[HSE] La8PtAu2 (space group C2/m): computed band gap = 0.0 eV
[HSE06+D3] In2S2Se (space group R-3m), two-dimensional crystal, 2-layer (remark: doubtful: the cells may differ in a second way, such as a distortion that only some of them made, so their differences needn't come from the stated change): computed band gap = 1.7 eV
[GAM] AlAu2(010) surface (space group Cmc2_1), 8.8 Å thick film: computed band gap = 0.0 eV; vs observed: bulk AlAu2 (phase not stated): band gap = 0 eV (metallic, no gap)
[HSE] As3Cd2KMg2(11-20) surface (space group R-3m), 6.6 Å thick film: computed band gap = 1.3 eV
[HSE] Sn4PSe3 (space group I4/mmm), (100) surface, 11.6 Å film: computed band gap = 0.0 eV
[HSE] Pd3Ga (space group P63/mmc): computed band gap = 0.0 eV
[HISS] ordered Hf0.8Zr0.2C(001) surface (space group I4/m), 9.2 Å thick film: computed band gap = 0.0 eV
[r²SCAN] Co4Rh (space group R-3m): computed band gap = 0.0 eV